Calculations on Hf2PbBaO6 (space group No. 44) with GGA-PBEsol yield a long-wavelength refractive index (mean over directions) of 2.320.
With GGA-PBEsol, we obtain for aluminum niobate (AlNbO4) (space group No. 109) a long-wavelength refractive index (mean over directions) of 2.292 and a birefringence (extraordinary less ordinary index) of -0.001.